Calculated properties

monoclinic PdSiTe3 (No. 12) by r2SCAN with spin–orbit coupling -> valence spin splitting 0.00 meV, valence spin splitting coefficient α 0.00 eV Å, conduction spin splitting 0.00 meV, conduction spin splitting coefficient α 0.00 eV Å
monoclinic FrScC2O6 (No. 15) by r2SCAN with spin–orbit coupling -> valence spin splitting 0.00 meV, valence spin splitting coefficient α 0.00 eV Å, conduction spin splitting 0.00 meV, conduction spin splitting coefficient α 0.00 eV Å
monoclinic rubidium hydrogen sulfide (RbSH) (No. 11) by r2SCAN with spin–orbit coupling -> valence spin splitting 0.00 meV, valence spin splitting coefficient α 0.00 eV Å, conduction spin splitting 0.00 meV, conduction spin splitting coefficient α 0.00 eV Å
monoclinic metatelluric acid (H2TeO4) (No. 7) by r2SCAN with spin–orbit coupling -> valence spin splitting 0.00 meV, conduction spin splitting 0.00 meV